DFT results

[a fit to the RPA's screening (on r2SCAN's bands)] orthorhombic Ca2O3Zn (Cmc21, No. 36): screening parameter = 1.36 Å⁻¹